compound & symmetry & method & result \\
\hline
CeNiBiH2 & P63/mmc & r2SCAN & DOS(E$_{F}$) (with SOC) 0.13 per eV per atom \\
filled skutterudite Ir$_{4}$BaAs$_{12}$ & - & r2SCAN & DOS(E$_{F}$) (with SOC) 0.51 per eV per atom \\
Pt$_{2}$BiTe$_{3}$ & P$\bar{3}$m1 & r2SCAN+rVV10 & DOS(E$_{F}$) (with SOC) 0.34 per eV per atom \\
Sr2Rh3AuSn4 & P-4m2 & r2SCAN & DOS(E$_{F}$) (with SOC) 0.57 per eV per atom \\
Pt$_{4}$RuSc$_{5}$ & P4/mmm & r2SCAN & DOS(E$_{F}$) (with SOC) 0.48 per eV per atom; spin-orbit-corrected cohesive energy E$_{coh}$ 5.84 eV/atom \\
MnBiPbO$_{6}$ & P$\bar{3}$1c & r2SCAN & DOS(E$_{F}$) (with SOC) 0.24 per eV per atom \\
MnCuTe$_{4}$ & P2/m & r2SCAN+rVV10 & DOS(E$_{F}$) (with SOC) 0.45 per eV per atom \\
Sn$_{2}$Pd$_{2}$Rh & Cmc2$_{1}$ & r2SCAN & DOS(E$_{F}$) (with SOC) 0.43 per eV per atom \\
Pt$_{4}$PdCo$_{3}$ & Cmmm & r2SCAN & DOS(E$_{F}$) (with SOC) 0.66 per eV per atom \\
Sr2Pd3AuZn4 & P-4m2 & r2SCAN & DOS(E$_{F}$) (with SOC) 0.36 per eV per atom \\
BiGaCa$_{2}$P & P2$_{1}$/m & r2SCAN+rVV10 & DOS(E$_{F}$) (with SOC) 0.39 per eV per atom \\
PdPt9Cu2 & P4/mmm & r2SCAN & DOS(E$_{F}$) (with SOC) 1.00 per eV per atom \\
AgPt$_{9}$Rh$_{2}$ & P4/mmm & r2SCAN & DOS(E$_{F}$) (with SOC) 1.43 per eV per atom \\
Os$_{2}$Pu & P6$_{3}$/mmc & r2SCAN & DOS(E$_{F}$) (with SOC) 1.12 per eV per atom \\
CuPt$_{3}$La$_{2}$ & Fmmm & r2SCAN & DOS(E$_{F}$) (with SOC) 0.61 per eV per atom; spin-orbit-corrected cohesive energy E$_{coh}$ 5.44 eV/atom \\
Re$_{2}$MnAc$_{3}$N$_{8}$ & P$\bar{3}$m1 & r2SCAN & DOS(E$_{F}$) (with SOC) 0.18 per eV per atom \\
PtRhMg$_{2}$ & P4/mmm & r2SCAN & DOS(E$_{F}$) (with SOC) 0.32 per eV per atom; spin-orbit-corrected cohesive energy E$_{coh}$ 4.14 eV/atom \\
InIr$_{2}$Mg & Fm$\bar{3}$m & r2SCAN & DOS(E$_{F}$) (with SOC) 0.29 per eV per atom \\
1T-TiTe$_{2}$ & - & r2SCAN+rVV10 & DOS(E$_{F}$) (with SOC) 0.44 per eV per atom \\
Pd$_{3}$BaSb & Imma & r2SCAN & DOS(E$_{F}$) (with SOC) 0.34 per eV per atom \\
Ni$_{10}$HfSc & Pmmm & r2SCAN & DOS(E$_{F}$) (with SOC) 0.73 per eV per atom; spin-orbit-corrected cohesive energy E$_{coh}$ 4.90 eV/atom \\
ZnIrBa$_{3}$ & P2$_{1}$/m & r2SCAN+rVV10 & DOS(E$_{F}$) (with SOC) 0.72 per eV per atom \\
Pt$_{4}$Ge$_{2}$Bi$_{3}$ & C2/m & r2SCAN & DOS(E$_{F}$) (with SOC) 0.39 per eV per atom \\
ordered SrPd$_{2}$Sn$_{0.5}$Ge$_{1.5}$ & P$\bar{4}$m2 & r2SCAN & DOS(E$_{F}$) (with SOC) 0.46 per eV per atom \\